Calculated properties

Q: What does ωB97X-D3(BJ) give for the reactant complex of the gas-phase oxidative addition Rh(C2H4)Cp + PH3 → RhH(C2H4)(PH2)Cp (singlet)?
A: The phosphorus–hydrogen distance for the bond that the reaction cleaves is 1.41 Å, the Mayer bond order (MBO) of the P–H bond cleaved during the reaction is 0.94, the rhodium–phosphorus distance for the bond that the reaction forms is 2.19 Å, the Mayer bond order of the Rh–P bond formed in the reaction is 0.88, the rhodium–hydrogen distance for the bond that the reaction forms is 3.10 Å and the Mayer bond order of the Rh–H bond formed in the reaction is 0.00.